According to r2SCAN+rVV10, I2Lu2S [R-3m, rhombohedral] has a density ρ of 7.61 g/cm3, an energy above the convex hull of competing phases of -23 meV per atom, a cohesive energy of 4.72 eV per atom and a N(E_F) of 0.22 per eV per atom.
At the PBE level, CaF4Zn [I41/a, tetragonal] shows a calculated minimum direct band gap of 5.16 eV.
According to r2SCAN+U, AgFeMn2O6 [C2/m, monoclinic] has a calculated minimum direct band gap of 1.47 eV.
According to PBE, Tm3Sc4S8 [P4/mmm] has a formation enthalpy of -1.93 eV per atom.
At the r2SCAN+rVV10 level, TaReTe4 [Pmmn] shows a formation enthalpy of -0.25 eV per atom.
According to r2SCAN, Ca3KO6Os [R-3c, rhombohedral] has a r2SCAN saturation magnetization μ_0M_s of 0.00 T.
According to r2SCAN, CoMnNa2O4 [Imma, orthorhombic] has a formation enthalpy of -1.74 eV per atom.
At the r2SCAN+D4 level, S2O7I3Cl3 [P1] shows a V/N of 22.8 A^3/atom.